Calculated properties

formula & symmetry & method & average DOS within approximately ±0.2 eV of the Fermi level [states/eV per atom] & mean Fermi speed [10⁵ m/s] \\
\hline
Sn1 Ti3 & P4/mmm, No. 123 & AM05 & 1.465 & 1.931 \\